| formula | case | method | length of the C–H bond [Å] | C–C bond length [Å] | Δz above the uppermost heavy atom of the adsorbate-free surface [Å] |
|---|---|---|---|---|---|
| α-cristobalite SiO2(101) with 4.9 single silanols per nm² | C atom (bonded to 3 H and C; one of 6 alike) of intact adsorbed La(iPrCp)3, coverage 0.61 per nm² | r2SCAN+rVV10 | 1.09 | 1.53 | 5.0 |